Simulation summary

[PW91] Fe2Ni3, (100)-oriented film, about 7 Å thick ({211} on the underlying cubic axes): net moment = 1.51 μB per atom
[PBE] CrTiZrN3 in Imm2, (010) surface, 6.6 Å film: computed band gap = 0.00 eV
[SevenNet-0 (machine-learned potential)] Ta2BP in R-3m, (11-20) surface, 8.3 Å film: surface energy = 2.40 J/m²
[PBEsol] ZnCdIn4O8 in F-43m: transverse speed of sound in a polycrystal = 2.675 km/s, elastic Debye temperature = 375.4 K